Computed values

Ca2Au2Pb (space group P4/mbm), In substituting for Pb, 1 in 6 | MACE-MPA-0 (machine-learned potential) | energy of substitution -0.1 eV
SnSSe (space group Pm), free-standing 2D crystal, 1 layer | PBE+D3(BJ) | electron affinity (EA) 5.2 eV